| Formula | Symmetry | Case | Theory | Result | measured |
|---|---|---|---|---|---|
| Y2IrSi2 | P4/mbm | - | GGA-PBEsol | min. optical phonon freq. at Γ (imag. as negative) 27.84 cm-1 | - |
| ilmenite magnesium metatitanate | - | under uniaxial strain of -3.6% in the [1-100] direction, other dimensions fixed | GGA-PBEsol | min. optical phonon freq. at Γ (imag. as negative) 227.6 cm-1; average high-frequency dielectric constant 4.746; polarization-averaged long-wavelength refractive index 2.179 | unstrained MgTiO3 (geikielite (hexagonal), R-3): refractive index 2.19 (mean index) |
| AgAuSn8 | C222 | biaxial ε_∥ = +1%, (100) plane | r²SCAN | min. optical phonon freq. at Γ (imag. as negative) 28.97 cm-1 | - |
| LiPt2Au9 | P-3m1 | - | MACE-MPA-0 (machine-learned potential) | min. optical phonon freq. at Γ (imag. as negative) 40.54 cm-1 | - |
| Rh2CdPb3 | Fmmm | - | r²SCAN | min. optical phonon freq. at Γ (imag. as negative) -48.94 cm-1 | - |
| MgCaO2 | R-3m | lattice fixed to that of MgCdO2 | r²SCAN | min. optical phonon freq. at Γ (imag. as negative) 222.3 cm-1; average high-frequency dielectric constant 3.383; polarization-averaged long-wavelength refractive index 1.839; birefringence (n_e − n_o) 0.008 | - |
| ordered W0.5Mo0.5SSe | P-6m2 | - | BEEF-vdW | min. optical phonon freq. at Γ (imag. as negative) 12.42 cm-1 | - |
| LiTaIrAl | F-43m | - | GGA-PBEsol | min. optical phonon freq. at Γ (imag. as negative) 172.5 cm-1; average high-frequency dielectric constant 20.84; mean phonon thermal conductivity κ_ph at a temperature of 300 K 36.53 W m-1 K-1; Tr(κ_L)/3 at 300 K with zero isotopic mass variance 36.81 W m-1 K-1; polarization-averaged long-wavelength refractive index 4.566; birefringence (n_e − n_o) 0.000 | - |